Computed values

crystal	symmetry	case	theory	total spin magnetic moment of the cell [μ_B]	maximum local spin moment [μ_B]
Li6VCl8	Fm-3m	neutral Cl vacancy (6-fold site), 30-atom cell	LDA	7	2.434